First-principles data

ordered PtGe0.25Si0.75 in Cmc21, orthorhombic ((001) in-plane biaxial strain of +1%, no out-of-plane cell relaxation) was studied in DFT (r2SCAN), where its electronic density of states near the Fermi level (within about 0.4 eV) equals 0.253 states/eV per atom, its elastic strain energy equals 3.689 meV/atom and its average in-plane stress (σxx + σyy)/2 (tensile > 0) equals 3.844 GPa.